Computed values

Task: estimate the r2SCAN+U result for a substitutionally disordered alloy of Mg<sub>0.875</sub>Zn<sub>0.125</sub>V<sub>2</sub>O<sub>4</sub> (I4<sub>1</sub>/a).
Answer: mean abs. μ<sub>spin</sub> in V spheres 1.50 μB

Task: estimate the DFT-r2SCAN result for a substitutionally disordered alloy of Bi<sub>1.5</sub>Lu<sub>0.5</sub>Ru<sub>2</sub>O<sub>7</sub> (Fd-3m).
Answer: mean abs. μ<sub>spin</sub> in Ru spheres 0.99 μB

Q: What does DFT-r2SCAN give for a substitutionally disordered alloy of V<sub>2.5</sub>Cr<sub>2.5</sub>Si<sub>3</sub> (I4/mcm)?
A: The mean abs. μ<sub>spin</sub> in V spheres is 0.60 μB and the mean abs. μ<sub>spin</sub> in Cr spheres is 1.82 μB.

Task: estimate the DFT-r2SCAN result for a substitutionally disordered alloy of Ir<sub>0.75</sub>Pb<sub>0.25</sub>O<sub>2</sub> (P4<sub>2</sub>/mnm).
Answer: mean abs. μ<sub>spin</sub> in Ir spheres 0.17 μB